Simulation summary

[hybrid DFT (HSE06)] PtIrSi (P4/nmm), cell parameters taken from PtNiSi: calculated band gap = 0.00 eV
[DFT (PBEsol)] TiMnIrSn (F-43m): calculated band gap = 0.15 eV
[hybrid DFT (HSE06)] MnCo4Al2In (Pmmm): calculated band gap = 0.00 eV
[CAM-B3LYP] polar orthorhombic hafnium dioxide (Pca2_1), +1% [100] uniaxial strain, lateral dimensions fixed: calculated band gap = 9.27 eV [observed: unstrained HfO2 (monoclinic, P21/c): band gap 6.0 eV (approximate)]
[r2SCANh] InGaS2 (P2_1/m), +2.4% (010) biaxial strain, out-of-plane dimension fixed: calculated band gap = 1.74 eV
[hybrid DFT (HSE06)] MgZnPoTe (Cc): calculated band gap = 1.87 eV
[hybrid DFT (HSE06)] YZn6Sb (P4/mmm): calculated band gap = 0.00 eV
[HSE06+D3(BJ)] Hf2PtSe3STe2 (Cm): calculated band gap = 0.72 eV